amorphous HfO2 with 6.7 OH per nm², reaction [C2H2N3]* + HfCp(NMe2)3 → NMe2* + [C2H2N3]Hf(C5H5)(NMe2)2* (HfCp(NMe2)3 = (cyclopentadienyl)tris(dimethylamido)hafnium) at a full inhibitor layer of 1,2,4-triazole (bound by triazole + OH* → C2H2N3* + H2O; 4.2 per nm²), less one molecule per cell,, 1.19 nm² cell; ωB97M-V//r2SCAN+rVV10 (remark: not checked against measurements; one patch of a glass that a learned potential made); adsorbed-product state energy with respect to the isolated reactants -0.84 eV